LuHgIn (space group P63mc) / Meep, on r2SCAN / ER of the wire-grid polarizer (WGP) at 365 nm 35.5 dB / TM transmittance of the wire-grid polarizer at 365 nm 67 %
monoclinic Sr2TmRuO6 (space group P21/c) / Meep, on r2SCAN with the gap of HSE06 / ER of the wire-grid polarizer (WGP) at 365 nm 6.9 dB / TM transmittance of the wire-grid polarizer at 365 nm 79 %
orthorhombic V2Cu (space group Immm) / Meep, on r2SCAN / ER of the wire-grid polarizer (WGP) at 365 nm 33.8 dB / TM transmittance of the wire-grid polarizer at 365 nm 67 %
CaLa2In3 (space group P-3m1) / Meep, on r2SCAN / ER of the wire-grid polarizer (WGP) at 365 nm 19.8 dB / TM transmittance of the wire-grid polarizer at 365 nm 64 %
monoclinic Sc2CoGeSi (space group C2/m) / Meep, on r2SCAN / ER of the wire-grid polarizer (WGP) at 365 nm 26.7 dB / TM transmittance of the wire-grid polarizer at 365 nm 65 %
cubic MgNi4Pt (space group F-43m) / Meep, on r2SCAN / ER of the wire-grid polarizer (WGP) at 365 nm 27.3 dB / TM transmittance of the wire-grid polarizer at 365 nm 69 %
orthorhombic V3PN (space group Cmcm) / Meep, on r2SCAN / ER of the wire-grid polarizer (WGP) at 365 nm 26.6 dB / TM transmittance of the wire-grid polarizer at 365 nm 66 %
tetragonal palladium(II) sulfide / Meep, on r2SCAN with the gap of HSE06 / ER of the wire-grid polarizer (WGP) at 365 nm 35.9 dB / TM transmittance of the wire-grid polarizer at 365 nm 63 %
YPb3 (space group Pm-3m) / Meep, on r2SCAN / ER of the wire-grid polarizer (WGP) at 365 nm 26.2 dB / TM transmittance of the wire-grid polarizer at 365 nm 70 %
tetragonal Pd4Ge (space group P-421c) / Meep, on r2SCAN / ER of the wire-grid polarizer (WGP) at 365 nm 21.1 dB / TM transmittance of the wire-grid polarizer at 365 nm 64 %
trigonal MnTa3Se8 (space group P-3m1), gap: HSE06, wavelength: 365, period: 100, width: 30, height: 150 / Meep, on r2SCAN+rVV10 / ER of the wire-grid polarizer (WGP) at 365 nm 10.8 dB / TM transmittance of the wire-grid polarizer at 365 nm 74 %
monoclinic InV3O9 (space group C2/c) / Meep, on r2SCAN+U with the gap of HSE06 / ER of the wire-grid polarizer (WGP) at 365 nm 0.0 dB / TM transmittance of the wire-grid polarizer at 365 nm 96 %
tetragonal TaMn2Pd9 (space group I4/mmm) / Meep, on r2SCAN / ER of the wire-grid polarizer (WGP) at 365 nm 33.0 dB / TM transmittance of the wire-grid polarizer at 365 nm 69 %
monoclinic CuAuTe3 (space group C2/c) / Meep, on r2SCAN / ER of the wire-grid polarizer (WGP) at 365 nm 22.5 dB / TM transmittance of the wire-grid polarizer at 365 nm 66 %
Sc2V3O8 (space group C2/m) / Meep, on r2SCAN with the gap of HSE06 / ER of the wire-grid polarizer (WGP) at 365 nm 2.4 dB / TM transmittance of the wire-grid polarizer at 365 nm 86 %
Li3Ho5S8 (space group R-3m) / Meep, on r2SCAN / ER of the wire-grid polarizer (WGP) at 365 nm 1.8 dB / TM transmittance of the wire-grid polarizer at 365 nm 93 %
cubic Sc2Ir6B (space group Fm-3m), gap: HSE06, wavelength: 365, period: 100, width: 30, height: 150 / Meep, on PBEsol / ER of the wire-grid polarizer (WGP) at 365 nm 42.2 dB / TM transmittance of the wire-grid polarizer at 365 nm 63 %
monoclinic Y2RhSi2 (space group C2/m) / Meep, on r2SCAN / ER of the wire-grid polarizer (WGP) at 365 nm 26.6 dB / TM transmittance of the wire-grid polarizer at 365 nm 65 %
hexagonal dinickel germanide (Ni2Ge) (space group P63/mmc) / Meep, on r2SCAN / ER of the wire-grid polarizer (WGP) at 365 nm 22.6 dB / TM transmittance of the wire-grid polarizer at 365 nm 66 %
monoclinic La5CS4 (space group C2/m) / Meep, on r2SCAN / ER of the wire-grid polarizer (WGP) at 365 nm 8.1 dB / TM transmittance of the wire-grid polarizer at 365 nm 76 %
YCr2AsO8 (space group Cm) / Meep, on r2SCAN+U with the gap of HSE06 / ER of the wire-grid polarizer (WGP) at 365 nm 1.2 dB / TM transmittance of the wire-grid polarizer at 365 nm 93 %
monoclinic PbCu2HgTe2S2 (space group C2) / Meep, on r2SCAN+rVV10 / ER of the wire-grid polarizer (WGP) at 365 nm 18.8 dB / TM transmittance of the wire-grid polarizer at 365 nm 71 %
tetragonal ScHfSn (space group P4/nmm) / Meep, on r2SCAN / ER of the wire-grid polarizer (WGP) at 365 nm 20.4 dB / TM transmittance of the wire-grid polarizer at 365 nm 65 %
low-temperature Mn4Al11 / Meep, on r2SCAN / ER of the wire-grid polarizer (WGP) at 365 nm 43.4 dB / TM transmittance of the wire-grid polarizer at 365 nm 62 %